With DFT (PBEsol), we obtain for CoAg3 (Pm-3m) a density of 10.38 g/cm³, a mean distance to the nearest neighbour of 2.786 Å, a lattice constant a of 3.940 Å, a mean distance from Ag to its 12 nearest neighbours of 2.786 Å and a mean distance from Co to its 12 nearest neighbours of 2.786 Å.

Calculations on H16As3PF4 (Cm) with PBE+D3(BJ) yield a density of 0.972 g/cm³, a mean distance to the nearest neighbour of 1.320 Å, a lattice constant a of 22.01 Å, a lattice constant b of 5.904 Å, a lattice constant c of 10.33 Å and a β of the conventional cell of 117.7 °.

With DFT (PBEsol), we obtain for Sn4Ge10SiC (Pm) a density of 5.456 g/cm³, a mean distance to the nearest neighbour of 2.407 Å, a lattice constant a of 7.018 Å, a lattice constant b of 4.023 Å, a lattice constant c of 13.38 Å and a β of the conventional cell of 90.43 °.

With DFT (PBEsol), we obtain for Ta3Nb3P2N4 (P1) a density of 10.49 g/cm³, a mean distance to the nearest neighbour of 2.261 Å, a lattice constant a of 4.287 Å, a lattice constant b of 5.779 Å, a lattice constant c of 6.808 Å and a mean distance from P to its 6 nearest neighbours of 2.381 Å.